First-principles data

CsCl-type potassium iodide by GW (G0W0 from LDA) => theoretical energy band gap 5.22 eV [experiment: KI (B1 (NaCl-type), Fm-3m): band gap = 6.2 eV]
silicon carbide (No. 187), uniaxial [1-100] strain of +1% by GFN1-xTB (tight binding) => energy relative to the unstrained structure 1.709 meV atom⁻¹, stress along the uniaxial loading direction (positive for tension) 3.436 GPa
copper tin oxide (CuSn5O6) (No. 8) by MACE-MPA-0 (machine-learned potential) => formation energy per atom -1.29 eV/atom
Au4InAgSn6 (P3m1) by PET-OMat-S (machine-learned potential) => formation energy per atom -0.11 eV/atom
cadmium chloride (No. 166), biaxially strained by +3% in the (0001) plane, cell otherwise fixed by revPBE+D3(BJ) (remark: doubtful) => harmonic average of the effective mass of holes over crystal directions 1.431 mₑ
HfPtS2Se2 (No. 10) by MACE-MPA-0+D3(BJ) (machine-learned potential) => wavenumber of the lowest-lying optical phonon at the Brillouin zone centre (negative if imaginary) -47.36 1/cm
LaSc2S4Br (No. 123), +4.5% [001]/[100] shear strain by r²SCAN => electron effective mass m* 0.74 mₑ
MgZnO2 (R-3m) by GGA-PBE => density 5.108 g cm⁻³, average nearest-neighbour interatomic distance 2.135 angstrom, a 3.042 angstrom, mean distance d_avg of the 6 nearest atoms from the Zn site 2.171 angstrom